First-principles data

We ran Stillinger-Weber (force field) on Hg3CdSeTe3 (space group R3m, no. 160) and found that its volume is 32.3 Å³ per atom.